First-principles data

With TASK, we obtain for In_Hf defect near the interface between amorphous HfO2 and the amorphous In3GaZn2O8 beneath it (d = 2.1 Å from interface 1 into a-HfO2, local coordination 8 × O) (remark: one site in one model; shallow levels aren't counted) a stable defect charge from VBM to CBM of amorphous In3GaZn2O8 of -1 e.